First-principles data

When Dy2TeS2 in Pnma is calculated with r²SCAN, the density is 7.10 g/cm³ and the energy above competing phases is 72 meV/atom.